With r2SCAN, we obtain for MgNi6Sn6 (P6/mmm) a nearest neighbours (Ni–Sn) of 2.62 Å and a nearest neighbours (Mg–Sn) of 2.81 Å.
With r2SCAN, we obtain for ScCoIrGa (F-43m) a nearest neighbours (Co–Ga) of 2.65 Å, a nearest neighbours (Ir–Ga) of 2.65 Å and a nearest neighbours (Sc–Co) of 2.65 Å.
With r2SCAN, we obtain for MgZrPd2Ga2 (P-3m1) a nearest neighbours (Pd–Ga) of 2.53 Å, a nearest neighbours (Mg–Pd) of 2.93 Å and a nearest neighbours (Zr–Ga) of 2.95 Å.
With r2SCAN, we obtain for Ni5Pt2 (C2/c) a nearest neighbours (Ni–Ni) of 2.46 Å and a nearest neighbours (Ni–Pt) of 2.51 Å.
Calculations on InTaI6 (C2/m) with r²SCAN+rVV10 yield a nearest neighbours (Ta–I) of 2.75 Å and a nearest neighbours (In–I) of 3.14 Å.
With r2SCAN, we obtain for ordered Hf0.5Zr0.5Rh (Cmcm) a nearest neighbours (Hf–Rh) of 2.68 Å and a nearest neighbours (Zr–Rh) of 2.71 Å.
Calculations on A15 Zr3Au with r2SCAN yield a nearest neighbours (Zr–Zr) of 2.75 Å and a nearest neighbours (Zr–Au) of 3.08 Å.
With r2SCAN, we obtain for Ti4ZnC2As (P-6m2) a nearest neighbours (Ti–C) of 2.12 Å, a nearest neighbours (Ti–As) of 2.63 Å and a nearest neighbours (Ti–Zn) of 2.86 Å.
With r²SCAN+rVV10, we obtain for AuSn6Se3S2 (C2/m) a nearest neighbours (Au–Sn) of 2.80 Å, a nearest neighbours (Sn–S) of 2.86 Å and a nearest neighbours (Sn–Se) of 2.94 Å.
Calculations on Pd8Cu2Se (Immm) with r2SCAN yield a nearest neighbours (Pd–Se) of 2.41 Å, a nearest neighbours (Pd–Cu) of 2.65 Å and a nearest neighbours (Pd–Pd) of 2.65 Å.
Calculations on PdIBr4 (P-1) with r²SCAN+rVV10 yield a nearest neighbours (Pd–Br) of 2.47 Å and a nearest neighbours (I–Br) of 2.69 Å.
With r²SCAN+rVV10, we obtain for RbYCuBr5 (C2/c) a nearest neighbours (Cu–Br) of 2.43 Å, a nearest neighbours (Y–Br) of 2.77 Å and a nearest neighbours (Rb–Br) of 3.33 Å.
With r2SCAN, we obtain for Ti4V3 (P2_1/m) a nearest neighbours (Ti–V) of 2.63 Å.
Calculations on Sc5InGa2 (I4/mcm) with r2SCAN yield a nearest neighbours (Ga–Ga) of 2.64 Å, a nearest neighbours (Sc–Ga) of 2.84 Å and a nearest neighbours (Sc–In) of 3.07 Å.
Calculations on Cs3Ga2F9 (P6_3/mmc) with r2SCAN yield a nearest neighbours (Ga–F) of 1.83 Å and a nearest neighbours (Cs–F) of 3.04 Å.
Calculations on Li5OsO5 (C2/m) with r2SCAN yield a nearest neighbours (Os–O) of 1.92 Å and a nearest neighbours (Li–O) of 1.93 Å.
Calculations on C14H9ClN4O5S (P-1) with r²SCAN+rVV10 yield a nearest neighbours (C–S) of 1.67 Å and a nearest neighbours (C–Cl) of 1.72 Å.
Calculations on LaGaO3 (I4/mcm) with r2SCAN yield a nearest neighbours (Ga–O) of 1.96 Å and a nearest neighbours (La–O) of 2.50 Å.
Calculations on Ca2PtIrN2 (Pmmm) with r2SCAN yield a nearest neighbours (Ir–N) of 1.86 Å, a nearest neighbours (Pt–N) of 1.89 Å and a nearest neighbours (Ca–N) of 2.59 Å.
With r2SCAN, we obtain for Hf2ON2 (P1) a nearest neighbours (Hf–N) of 2.05 Å and a nearest neighbours (Hf–O) of 2.10 Å.
Calculations on AgSnGeTe3 (P21/m) with r²SCAN+rVV10 yield a nearest neighbours (Ge–Te) of 2.71 Å, a nearest neighbours (Ag–Te) of 2.78 Å and a nearest neighbours (Sn–Te) of 3.03 Å.
With r2SCAN, we obtain for La4Ni3Ir (Pmm2) a nearest neighbours (Ni–Ni) of 2.63 Å, a nearest neighbours (Ni–Ir) of 2.82 Å, a nearest neighbours (La–Ni) of 2.95 Å and a nearest neighbours (La–Ir) of 2.97 Å.
Calculations on YCo2As2 (I4/mmm) with r2SCAN yield a nearest neighbours (Co–As) of 2.31 Å and a nearest neighbours (Y–As) of 3.11 Å.
Calculations on Fr3OsH7 (Fmm2) with r2SCAN yield a nearest neighbours (Os–H) of 1.67 Å and a nearest neighbours (Fr–H) of 2.96 Å.
Calculations on Ba3Ca2(PO4)3F (P63/m) with r2SCAN yield a nearest neighbours (P–O) of 1.54 Å, a nearest neighbours (Ca–O) of 2.45 Å and a nearest neighbours (Ba–F) of 2.50 Å.
Calculations on Pb2Bi2NiTi3O12 (P1) with r²SCAN+U yield a nearest neighbours (Ti–O) of 1.74 Å, a nearest neighbours (Ni–O) of 1.98 Å, a nearest neighbours (Bi–O) of 2.15 Å and a nearest neighbours (Pb–O) of 2.41 Å.
Calculations on PuH2I3 (P-1) with r²SCAN+rVV10 yield a nearest neighbours (H–H) of 0.75 Å and a nearest neighbours (Pu–I) of 3.10 Å.
With r2SCAN, we obtain for Ca2PdGa3 (Fmmm) a nearest neighbours (Pd–Ga) of 2.54 Å and a nearest neighbours (Ca–Ga) of 3.14 Å.
With r2SCAN, we obtain for K3Ag(SCN)4 (P2_1/c) a nearest neighbours (C–N) of 1.17 Å, a nearest neighbours (C–S) of 1.64 Å, a nearest neighbours (Ag–S) of 2.56 Å and a nearest neighbours (K–N) of 2.74 Å.
Calculations on BaCe2NiS5 (I4/mcm) with r2SCAN yield a nearest neighbours (Ni–S) of 2.24 Å, a nearest neighbours (Ce–S) of 2.81 Å and a nearest neighbours (Ba–S) of 3.38 Å.
Calculations on Ti6InGa2 (P4_2/mnm) with r2SCAN yield a nearest neighbours (Ti–Ga) of 2.77 Å and a nearest neighbours (Ti–In) of 2.88 Å.
Calculations on Y11Mn12C18 (I-43m) with r2SCAN yield a nearest neighbours (C–C) of 1.40 Å, a nearest neighbours (Mn–C) of 1.86 Å, a nearest neighbours (Y–C) of 2.52 Å and a nearest neighbours (Y–Mn) of 2.98 Å.